Computed values

According to MACE-MPA-0 (machine-learned potential), cubic Ni2Si (Fm-3m) has a bulk modulus K of 156 GPa. In experiments on Ni2Si (Pbnm, Pnma), the bulk modulus is 147 GPa (third-order Birch-Murnaghan fit to 75 GPa, X-ray diffraction).